First-principles data

Calculations on Pb3As2O8 (P21/c, no. 14) with r2SCAN yield a G-modulus of 25 GPa and a Young's modulus (Y) of 64 GPa.
With r2SCAN, we obtain for Cs4Mg3Cl10 (Cmce) a G-modulus of 10 GPa and a Young's modulus (Y) of 25 GPa.